Computed values

| Crystal | Space group | Case | Method | Result |
|---|---|---|---|---|
| WNi2 | - | (110) film, about 11 Å thick ({111} on the underlying cubic axes) | r2SCAN | vacuum work function 5.1 eV |
| ScV2B6 | P6/mmm | - | PBEsol | K0 261 GPa |
| Ba2AuP | Fm-3m | - | PBEsol | atomic volume 29 Å^3/atom |
| YGeBi (001) | Cmcm | slab thickness = 10.4 Å | vdW-DF-cx | D(E) averaged from about 0.2 eV below to about 0.2 eV above EF 0.458 states/eV per atom |